Simulation summary

monoclinic Bi4SOSe2Cl4 (Cm, monoclinic)
functional: r2SCAN+D3(BJ)
energy of formation: -0.87 eV per atom

In4AlSb3P2 (Cm), +0.5% biaxial strain in the (001) plane
functional: r2SCAN
energy relative to the unstrained cell: 0.393 meV/atom
mean in-plane stress, positive in tension: 0.417 GPa

YMoN3 (Ama2)
functional: PET-OMat-S (machine-learned potential)
lowest optical phonon at the zone centre (negative if imaginary): 72.91 cm⁻¹

barium cadmium oxide (BaCdO$_{2}$) (P3$_{1}$21, trigonal), on the lattice of BaZnO2
functional: r2SCAN
lowest optical phonon at the zone centre (negative if imaginary): -34.44 cm⁻¹
mean electronic relative permittivity: 4.414
long-wavelength refractive index (mean over directions): 2.101
birefringence (extraordinary less ordinary index): 0.001

HfGe$_{4}$SiN$_{8}$ (R3m, rhombohedral)
functional: r2SCAN
lowest optical phonon at the zone centre (negative if imaginary): 86.55 cm⁻¹
mean lattice thermal conductivity at 300 K: 8.203 W/(m K)
lattice thermal conductivity across the c axis at 300 K: 7.442 W/(m K)
lattice thermal conductivity along the c axis at 300 K: 9.724 W/(m K)
mean lattice thermal conductivity at 300 K with a single isotope of each element: 8.344 W/(m K)

Ge$_{2}$SSe (I4$_{1}$/amd, tetragonal), at 2 GPa
functional: HSE06
lowest optical phonon at the zone centre (negative if imaginary): -128.9 cm⁻¹

intermetallic Ti$_{3}$Pb (P6$_{3}$/mmc, hexagonal)
functional: GAM
volume: 18.8 Å³ per atom

Pt7Ni2 (P-31m), at 2.5 GPa
functional: PET-OMat-S (machine-learned potential)
lowest optical phonon at the zone centre (negative if imaginary): 61.46 cm⁻¹